Calculated properties

[r2SCAN] YCr4Al8 [#139]: ΔE_f = -0.31 eV per atom
[r²SCAN+rVV10] LaB2N3 [P63/mcm]: ΔE_f = -1.51 eV per atom
[r²SCAN+rVV10] BaRuP [#123], spin polarization neglected: ΔE_f = -0.92 eV per atom
[r²SCAN+rVV10] CuAlSiSe4 [#82]: ΔE_f = -0.64 eV per atom